Calculations on the reaction NH3* + F* → NH2* + HF* on Si-terminated NiSi2(111) with RPBE//rev-vdW-DF2 (remark: no saddle was found on the path; the top lies below the separated reactants or products) yield a peak energy of the proposed reaction pathway with respect to the separately adsorbed reactants of 0.98 eV.
With HSE06 ΔSCF on r2SCAN+rVV10 geometries, we obtain for a Cl atom (in Cl4Ta; bonded to Ta, and to Hf of the surface; Cl-Ta 2.49 Å, Cl-surface Hf 2.59 Å) of the adsorbed product of the step O-H* + TaCl5 → O-TaCl4* + HCl on OH-terminated m-HfO<sub>2</sub>(-111) (terminal OH: 2.3 nm⁻², bridging OH: 2.3 nm⁻²) (at a coverage of 0.76/nm²) (remark: its lab check passed, but had no case like this; the product may have lower forms) a Cl 2p3/2 core-level binding energy (CLBE, from the surface's pre-adsorption vacuum level, aligned to one measured peak) of 204.15 eV.
Calculations on gaseous Te(NHMe)2 (name: bis(methylamido)tellurium) with ωB97M-V without VV10//ωB97X-D3(BJ) (remark: not checked against measurements) yield an isotropic static electronic polarizability of 12.6 Å^3.
Calculations on the gas-phase dissociative electron attachment e⁻ + GaCl2(dmp) → GaCl2⁻ + dmp (dmp: 3-dimethylaminopropyl) with ωB97M-V//ωB97X-D3(BJ) (remark: not checked against measurements) yield an E<sub>th</sub> (thermochemical, 0 K) of 1.07 eV.
With LAK on r2SCAN geometries, we obtain for an O atom (bonded to 1 In and 2 Ga; 2.41 Å from the defect) at an O vacancy (charge +2; the missing O was bonded to 1 In, 2 Ga and 1 Zn; nearest metals In at 2.4 Å, Ga at 2.5 Å, Zn at 2.5 Å, Ga at 2.7 Å and Ga at 3.3 Å) in InGaZnO<sub>4</sub> in a low-density amorphous state at 5.53 g/cm³ (remark: such values missed their lab check; a learned potential made the glass) a ¹⁷O QCC (C_Q) of 6.00 MHz.
With r²SCAN, we obtain for the interstitial O-O pair in Ru (space group P6<sub>3</sub>/mmc, no. 194) (separated by 2.48 Å, 1 host atom adjacent to both, 4 Ru around each O, 96-site supercell) (remark: not checked against measurements; the interaction reaches far, so further shells and periodic images may matter) a binding energy (positive for attraction) of 0.071 eV.
With HSE06, we obtain for F on N's site in wurtzite GaN (space group P63mc) (charge +2) a F–Ga distance to the 3 nearest Ga neighbors of 2.18 Å, a F–Ga bond-stretching stiffness for each of the 3 Ga atoms closest to F of -0.5 eV/Å², a distance between F and its 4th closest Ga neighbour of 2.30 Å and a F–Ga stretching force constant for the 4th nearest Ga atom of -1.2 eV/Å².
With optB88-vdW//rev-vdW-DF2, we obtain for adsorbed CH<sub>3</sub>CH on Ni(111) (remark: the same calculation in rev-vdW-DF2 missed its lab check) a ΔE<sub>form</sub> (ref. CH<sub>4</sub>(g) and H<sub>2</sub>(g)) of 1.39 eV.
With r2SCAN+rVV10, we obtain for the reaction H* + H* → H2(g) (recombinative desorption) at neighbouring atoms of two dimers in one row (Si-H and Si-H) on otherwise clean Si(001)-2×1 under +1.5% in-plane strain (surface supercell of 2.44 nm²) (remark: a bare dimer is flat rather than buckled in some state; on this stretched face a flat dimer may be lower) a d(H–H) at the TS (bond formed) of 0.83 Å, a transition-state interatomic distance of the Si–H bond broken in the reaction, smaller of two values of 2.16 Å, a TS bond length of the longer of the two Si–H bonds that are cleaved of 2.17 Å and a lower bound on the TS imaginary frequency of 284 cm⁻¹.
Calculations on the reaction Al* + 3 F* + 2 CH4(g) → Al vacancy + AlF(CH3)2(g) + 2 HF(g) at a top Al atom (originally bonded to 5 F) on a-AlF<sub>3</sub> (cell area 1.39 nm²) with rev-vdW-DF2//r2SCAN+rVV10 (remark: r2SCAN+rVV10 missed its lab check on which materials etch; one site of one small amorphous model) yield an overall reaction energy per atom removed of 7.32 eV.
With HSE06, we obtain for polar orthorhombic (Pca21) HfO2 with Gd on 3.12% of the cation sites and F on 1.56% of the anion sites (stress-free, one quasi-random Hf31GdO63F cell) an average clamped static dielectric constant of 20.8, an ε<sub>aa</sub>(0) at fixed strain, a being the long axis of 18.3, a low-frequency dielectric constant along [010], clamped cell of 22.4 and a static dielectric tensor component ε<sub>33</sub> at fixed strain, with 3 along the polar axis c of 21.6.
Calculations on near-interface oxygen vacancy in a-HfO<sub>2</sub>/a-InGa<sub>3</sub>Zn<sub>2</sub>O<sub>8</sub> (2.0 Å into the amorphous HfO2 from interface 1, total charge +2, reaction: H in the O vacancy + H on a nearby anion → the vacancy + H2) with r2SCAN + transition-state theory with a kT/h prefactor (remark: one path at one site in one model; not checked against measurements) yield a log10(k<sub>f</sub>/s⁻¹) with zero-point energy correction at 125 °C of 5.6, a log10(k<sub>f</sub>/s⁻¹) with zero-point energy correction at 400 °C of 8.8, a log10 k<sub>r</sub> (s⁻¹, ZPE-corrected, T = 125 °C) of 7.4 and a log10 k<sub>r</sub> (s⁻¹, ZPE-corrected, T = 400 °C) of 9.9.
With r2SCAN+rVV10, we obtain for one H2O molecule in BPSG dielectric containing three boron and two phosphorus atoms per 14 silicon atoms (represented by Si<sub>28</sub>B<sub>6</sub>P<sub>4</sub>O<sub>75</sub>) (site of lowest insertion energy in one supercell, nearest atom of the unperturbed glass 2.32 Å from its center, tightest contact H–O 1.54 Å, thermal motion neglected) (remark: the glass is a bond-switching model) a rigid-host harmonic ω<sub>max</sub> of the guest of 3440 cm⁻¹, a guest harm. vib. freq. (2nd highest, glass fixed) of 3000 cm⁻¹, a 3rd highest harmonic eigenfrequency of the guest with the glass immobilised of 1660 cm⁻¹, a 4th largest harmonic wavenumber of the guest species with the host immobilized of 930 cm⁻¹, a 5th largest harmonic wavenumber of the guest species with the host immobilized of 810 cm⁻¹ and a 6th largest harmonic wavenumber of the guest species with the host immobilized of 660 cm⁻¹.
Calculations on HCl adsorbed on bare β-Si3N4(10-10) (coverage 0.76 per nm², intact) with r2SCAN+rVV10 (remark: at best metastable, as a reacted form is lower in r2SCAN+rVV10) yield a sum of the net atomic Bader charges over the adsorbate of 0.06 e and an adsorption-induced change in vacuum level, ΔE<sub>vac</sub> of -0.62 eV.
Calculations on the nearest metal to an H on metal at interstitial H (charge -1) in amorphous In-Ga-Zn oxide (In:Ga:Zn = 2:1:3) with LAK ΔSCF on r2SCAN geometries (remark: not checked against measurements; a learned potential made the glass; without the cell's charged background, about 0.2 eV higher per unit of positive charge; some sites aren't minima in HSE06; most sites probably have a lower form) yield a mean Zn 2p core-level binding-energy shift over 4 Zn sites (relative to the Zn mean in the defect-free film) of 0.14 eV, a Zn 2p BE shift vs. the defect-free film's Zn mean (lowest of 4 Zn sites) of -0.39 eV and a shift in Zn 2p core-electron binding energy (ΔCEBE) from the Zn average of the film without defects, maximum of 4 zinc sites of 0.66 eV.
Calculations on gaseous MoCl5(NHtBu) (name: (tert-butylamido)pentachloromolybdenum) with B2GP-PLYP-D3(BJ)//ωB97X-D3(BJ) (remark: not checked against measurements; spin-contaminated; the neutral has a lower form) yield a vertical EA of 3.41 eV.